crystal  case  method  remark  energy as two hydroxyls less that as the whole molecule [eV]
one excess H₂O, molecular or hydrolysed into two hydroxyls, in a-InGaO (In:Ga = 1:5)  at a site beside a void where it rests at charge 0 as two hydroxyls, with O bonded to Ga at 1.97 Å, Ga at 2.12 Å, and O bonded to Ga at 1.93 Å, In at 2.17 Å  HISS  a learned potential made the glass; not checked against measurements, and a related check on crystals missed; one site in one model  -0.29
one added water molecule (whole or as two hydroxyls) in amorphous Ga-Zn oxide (Ga:Zn = 1:2)  at a site beside a void where it rests at charge 0 as two hydroxyls, with O bonded to Ga at 1.90 Å, Zn at 2.03 Å, Zn at 2.44 Å, and O bonded to Zn at 1.99 Å, Zn at 2.05 Å, Zn at 2.36 Å  DD-PBE0  a learned potential made the glass; not checked against measurements, and a related check on crystals missed; one site in one model  -0.48